1. H_i defect in amorphous In-Zn oxide, cation ratio In:Zn = 1:3, number of atoms: 153, sample index: 4: HSE06 + transition-state theory with r2SCAN prefactors (remark: a learned potential made the glass; the activation energy is too high, to judge by measurements) log10 D_0 (cm²/s), q = +1, 100–400 °C -1.4
2. interstitial H in amorphous In-Ga-Zn oxide (In:Ga:Zn = 3:2:1), 174-atom sample no. 3: HISS + transition-state theory with r2SCAN prefactors (remark: a learned potential made the glass; the activation energy is too high, to judge by measurements) log10 D_0 (cm²/s), q = +1, 100–400 °C -0.5